First-principles data

r²SCAN+D3(BJ)-ATM+SOC predicts that NbAs (space group I41md) (+1.5% shear strain between [100] and [001]) has an energy relative to the unstrained cell of 0.969 meV/atom and a shear stress of 1.206 GPa.